Q: What does r2SCAN+rVV10 give for Sr2BN2I [P-6m2]?
A: The hole density-of-states effective mass is 11.97 m0, the separation ΔE between the top valence band and the next lower band at the hole band edge is 0.49 eV and the minimum VB1–VB2 splitting over states near the VBM is 0.24 eV.